First-principles data

With HSE06 on r2SCAN geometries, we obtain for 7.6×10²⁰ cm⁻³ Sb-doped SiC (polytype 3C, F-43m, C-site dopant fraction 1.56%) (periodically repeated neutral dopants, lattice constants fixed at the undoped r2SCAN values, no SOC) (remark: not checked against measurements; the valence band edge is ill-defined) a theoretical centre of gravity of the impurity band in the band gap above the top of the valence band of 0.25 eV, a theoretical bottom of the impurity band in the band gap, measured from the valence band maximum of 0.16 eV, a theoretical in-gap impurity band maximum above the valence band edge of 0.36 eV, a filling fraction of the dopant-induced band in the gap of 100 %, a proportion of the impurity-induced gap states residing on antimony of 27 % and a percentage of the dopant-induced band in the gap residing on the atoms next to antimony of 11 %.
With r2SCAN+rVV10, we obtain for AlMe2Cl adsorbed on hydroxylated monoclinic ZrO2(-111), with 4.5 bridging OH per nm² (molecular adsorption, coverage 0.75 nm⁻²) (remark: not checked against measurements; partly dissociated, with a bond stretched by over 18%; a bond of the surface opens) an adsorption energy referenced to half a gas-phase [AlMe2Cl]2 molecule of -2.12 eV.
Calculations on Ir(MeCp)(cod) adsorbed on Ir(211) (cod: 1,5-cyclooctadiene) with optB88-vdW//rev-vdW-DF2 (remark: the same calculation in rev-vdW-DF2 missed its lab check) yield an adsorbate binding energy (negative = attractive) of -4.25 eV and a reaction energy of formation from solid iridium, gaseous CH4 and gaseous H2 of 10.53 eV.
With one-shot HSE06 on r2SCAN+rVV10 orbitals and geometries, we obtain for a slab model of the tetragonal HfO2 (101) surface (P42/nmc, free-standing, 6 cation layers) (indexed on a 3.6 × 3.6 × 5.2 Å cell, bare, doped with 1 Al for Hf and 1 interstitial H per 45 Å² cell, dopants in the outermost cation layer) (remark: not checked against measurements; includes the doped film's leaving its phase; the k-mesh can miss a band edge) an IE (dopant-side face) of 5.22 eV, an energy from the valence band maximum to the vacuum level at the far face of 7.99 eV, an EEA at the dopant-side face of 1.31 eV, a χ (surface far from the dopants) of 4.08 eV and a theoretical band-gap energy (counting any surface states) of 3.91 eV.
Calculations on a free-standing (001) slab of monoclinic (P21/c) HfO2 with 2 cation layers (each surface carrying 2 added H2O per 26 Å²) with r2SCAN+rVV10 (remark: not checked against measurements) yield an in-plane surface stress τ in the direction of the 5.09 Å cell vector (positive in tension) of 0.26 N/m, a τ⊥ (surface stress normal to the 5.09 Å cell edge, tension positive) of 1.28 N/m and a magnitude of the surface stress fxy (x along the 5.09 Å cell edge) of 0.51 N/m.
With r2SCAN+rVV10, we obtain for the etch step (*Si)(*SiH)2SiH + CF3(g) → (*Si)(*SiH)2Si• + CHF3(g) (CF3• taking H) on (110)-oriented silicon in which every top surface atom carries one H atom (lateral cell size: 1.25 nm²) (remark: so low a frequency is only rough) a transition-state imaginary frequency ν‡ (lower limit) of 170 cm^-1.
With PBEsol on rescaled RPBE geometries, we obtain for N bound to a monovacancy in cubic iron (Fe) in Im-3m (FM order, CN(N–Fe) = 5, incl. E_f(vacancy), N2(g) reference) (remark: not checked against measurements) a solution energy without ZPE correction of 1.22 eV and a heat of solution with the ZPE correction calculated in RPBE of 1.24 eV.
Calculations on an isolated neutral Co–Zr atom pair (zero of energy at infinitely separated atoms, lowest electronic state obtained) with scalar-relativistic LDA (remark: not checked against measurements) yield a pair potential V(r) at r = 0.6 Å of 962.0 eV, a pair potential V(r) at r = 0.7 Å of 524.1 eV, a pair potential V(r) at r = 0.8 Å of 287.0 eV, a pair potential V(r) at r = 0.9 Å of 161.8 eV, a pair potential V(r) at r = 1 Å of 92.66 eV and a pair potential V(r) at r = 1.1 Å of 52.37 eV.